{"compound": "BaCaHf2O6", "space_group": "P4/mmm", "method": "r2SCAN", "electron band mass [m0]": 0.50}
{"compound": "CV2", "space_group": "P-3m1", "system": "+2.25% biaxial strain parallel to (0001)", "method": "PBE", "lowest zone-center optical phonon frequency (negative if imaginary) [1/cm]": 204.5}
{"compound": "Hf3Si3N8", "space_group": "P-6", "system": "in the Ge3Si3N8 lattice", "method": "PBE", "average distance from each atom to its closest neighbor [angstrom]": 1.784, "average Hf-site bond length (4 nearest neighbors) [angstrom]": 2.016}
{"compound": "Hg4Zn4S7Se", "space_group": "P3m1", "method": "Stillinger-Weber (force field)", "G_Hill [GPa]": 28.58, "polycrystalline Young's modulus (Hill) [GPa]": 76.69, "elastic stiffness coefficient c11 [GPa]": 121.6, "elastic stiffness coefficient c12 [GPa]": 61.77, "elastic stiffness coefficient c13 [GPa]": 57.96, "elastic stiffness coefficient c33 [GPa]": 127.7}
{"compound": "ZrSiC2", "space_group": "P63mc", "method": "PBE", "enthalpy of formation [eV/atom]": -0.01}
{"compound": "Sn2HfGeSi2N8", "space_group": "Cm", "system": "+1.6% uniaxial strain along [001]", "method": "HSE06@PBE", "calculated bandgap energy [eV]": 2.15}
{"compound": "KEuPd5Cu5", "space_group": "Cmm2", "system": "+0.75% biaxial strain in the (001) plane", "method": "PBEsol", "d_max from Eu to its first coordination shell [angstrom]": 3.450, "lattice strain perpendicular to the (001) planes [%]": -0.609}
{"compound": "Ba2HfNbO6", "space_group": "P4/mmm", "method": "r2SCAN", "density of states N(E) averaged over approximately EF ± 0.2 eV [states/eV per atom]": 0.244}
{"compound": "GeSi3O8", "space_group": "C2/m", "system": "+2.25% biaxial strain in the (010) plane", "method": "PBE", "electron band mass [m0]": 0.40}
{"compound": "GaSbN2", "space_group": "P3m1", "method": "PBEsol", "atomic volume [Å³/atom]": 15.8}
{"compound": "TiMoN2", "space_group": "P-6m2", "system": "-1.5% biaxial strain parallel to (0001)", "method": "LDA", "density of states N(E) averaged over approximately EF ± 0.2 eV [states/eV per atom]": 0.543}
{"compound": "MnZn", "space_group": "Pm-3m", "method": "WC", "density of states N(E) averaged over approximately EF ± 0.2 eV [states/eV per atom]": 0.493, "mean carrier speed at the Fermi energy [10⁵ m/s]": 2.901, "electron spin polarization in an energy window around EF [%]": -43.33, "largest atomic spin magnetic moment [μ_B]": 2.878, "measured": "Mn0.50Zn0.50 (alloy, β1, CsCl type, Pm-3m): ordered moment = 3.4 μB (for Mn, canted, total Mn moment, neutron diffraction)"}
{"compound": "Zr2AgCu3", "space_group": "P3m1", "method": "optB86b-vdW", "density of states N(E) averaged over approximately EF ± 0.2 eV [states/eV per atom]": 0.644}
{"compound": "CSi3", "space_group": "P-4m2", "method": "LDA", "density of states N(E) averaged over approximately EF ± 0.2 eV [states/eV per atom]": 0.142}
{"compound": "Nb6CoCu", "space_group": "Pm-3", "system": "uniaxially strained by +1.6% along [001], zero transverse strain", "method": "r2SCAN", "average distance from each atom to its closest neighbor [angstrom]": 2.599, "shortest bond length from Nb to its first coordination sphere [angstrom]": 2.504, "d_max from Nb to its first coordination shell [angstrom]": 3.143}
{"compound": "NbMoSe2Te2", "space_group": "P2/m", "method": "PBE", "atomic volume [Å³/atom]": 26.2}